First-principles data

## SrZrN2 [R-3m]
PBEsol, harmonic results
lowest non-acoustic phonon frequency at Γ using the PBEsol functional (negative values denote imaginary modes): 102 cm⁻¹
highest Γ-point phonon frequency without LO-TO splitting (PBEsol): 587 cm⁻¹
PBEsol-calculated frequency of the lowest-lying cell-doubling phonon (negative for an unstable mode): 43 cm⁻¹
largest imaginary phonon frequency from PBEsol (shown as negative, 0 if none): 0 cm⁻¹
highest phonon frequency calculated with PBEsol: 614 cm⁻¹
PBEsol mean phonon frequency ⟨ω⟩: 292 cm⁻¹

## tetragonal Pd₅InP [P4/mmm, No. 123]
PBEsol, harmonic results
lowest non-acoustic phonon frequency at Γ using the PBEsol functional (negative values denote imaginary modes): 82 cm⁻¹
highest Γ-point phonon frequency without LO-TO splitting (PBEsol): 336 cm⁻¹
PBEsol-calculated frequency of the lowest-lying cell-doubling phonon (negative for an unstable mode): 44 cm⁻¹
largest imaginary phonon frequency from PBEsol (shown as negative, 0 if none): 0 cm⁻¹
highest phonon frequency calculated with PBEsol: 344 cm⁻¹
PBEsol mean phonon frequency ⟨ω⟩: 165 cm⁻¹

## tetragonal PdPtBi₄ [P4/mmm, No. 123]
PBEsol, harmonic results
lowest non-acoustic phonon frequency at Γ using the PBEsol functional (negative values denote imaginary modes): 54 cm⁻¹
highest Γ-point phonon frequency without LO-TO splitting (PBEsol): 123 cm⁻¹
PBEsol-calculated frequency of the lowest-lying cell-doubling phonon (negative for an unstable mode): 27 cm⁻¹
largest imaginary phonon frequency from PBEsol (shown as negative, 0 if none): 0 cm⁻¹
highest phonon frequency calculated with PBEsol: 126 cm⁻¹
PBEsol mean phonon frequency ⟨ω⟩: 87 cm⁻¹

## half-Heusler HfIrSb, element: Sb
PBEsol, harmonic results
lowest non-acoustic phonon frequency at Γ using the PBEsol functional (negative values denote imaginary modes): 163 cm⁻¹
highest Γ-point phonon frequency without LO-TO splitting (PBEsol): 178 cm⁻¹
PBEsol-calculated frequency of the lowest-lying cell-doubling phonon (negative for an unstable mode): 85 cm⁻¹
largest imaginary phonon frequency from PBEsol (shown as negative, 0 if none): 0 cm⁻¹
highest phonon frequency calculated with PBEsol: 207 cm⁻¹
PBEsol mean phonon frequency ⟨ω⟩: 144 cm⁻¹

## BaIn4 [I4/mmm], element: Ba
PBEsol, harmonic results
lowest non-acoustic phonon frequency at Γ using the PBEsol functional (negative values denote imaginary modes): 16 cm⁻¹
highest Γ-point phonon frequency without LO-TO splitting (PBEsol): 169 cm⁻¹
PBEsol-calculated frequency of the lowest-lying cell-doubling phonon (negative for an unstable mode): 24 cm⁻¹
largest imaginary phonon frequency from PBEsol (shown as negative, 0 if none): 0 cm⁻¹
highest phonon frequency calculated with PBEsol: 177 cm⁻¹
PBEsol mean phonon frequency ⟨ω⟩: 88 cm⁻¹

## monoclinic CsNaPO₃F [P2₁/m, No. 11]
PBEsol, harmonic results
lowest non-acoustic phonon frequency at Γ using the PBEsol functional (negative values denote imaginary modes): 35 cm⁻¹
highest Γ-point phonon frequency without LO-TO splitting (PBEsol): 1129 cm⁻¹
PBEsol-calculated frequency of the lowest-lying cell-doubling phonon (negative for an unstable mode): 26 cm⁻¹
largest imaginary phonon frequency from PBEsol (shown as negative, 0 if none): 0 cm⁻¹
highest phonon frequency calculated with PBEsol: 1180 cm⁻¹
PBEsol mean phonon frequency ⟨ω⟩: 361 cm⁻¹

## cubic Nb₆HgIn [Pm3̄, No. 200]
PBEsol, harmonic results
lowest non-acoustic phonon frequency at Γ using the PBEsol functional (negative values denote imaginary modes): 80 cm⁻¹
highest Γ-point phonon frequency without LO-TO splitting (PBEsol): 208 cm⁻¹
PBEsol-calculated frequency of the lowest-lying cell-doubling phonon (negative for an unstable mode): -60 cm⁻¹
largest imaginary phonon frequency from PBEsol (shown as negative, 0 if none): -60 cm⁻¹
highest phonon frequency calculated with PBEsol: 216 cm⁻¹

## rhombohedral InSb₂Te [R3̄m, No. 166]
PBEsol, harmonic results
lowest non-acoustic phonon frequency at Γ using the PBEsol functional (negative values denote imaginary modes): 52 cm⁻¹
highest Γ-point phonon frequency without LO-TO splitting (PBEsol): 123 cm⁻¹
PBEsol-calculated frequency of the lowest-lying cell-doubling phonon (negative for an unstable mode): 26 cm⁻¹
largest imaginary phonon frequency from PBEsol (shown as negative, 0 if none): 0 cm⁻¹
highest phonon frequency calculated with PBEsol: 132 cm⁻¹
PBEsol mean phonon frequency ⟨ω⟩: 83 cm⁻¹